Calculated properties

Crystal, Symmetry, Case, Functional, Remark, Result
triclinic MoNb4, "P-1, No. 2", -, rMS-RPBEl, -, D(E) averaged from about 0.4 eV below to about 0.4 eV above EF 1.103 states/eV per atom
trigonal CdAgLaAs2, "P3m1, No. 156", -, GGA-PBEsol, -, stiffness matrix element C13 46.77 GPa; stiffness matrix element C33 114.3 GPa; stiffness matrix element C44 16.00 GPa; Poisson's ratio (Voigt–Reuss–Hill average) 0.331; vL (polycrystal) 3.917 km/s; polycrystalline transverse sound velocity 1.971 km/s
CdAs2, I4122, +0.8% uniaxial strain along [001], r²SCAN, -, atomic volume 25.5 Å3/atom
cubic CdO2, Pa-3, -2.4% biaxial strain in the (110) plane, r²SCAN, without LO-TO splitting, highest Γ-point phonon frequency 885 1/cm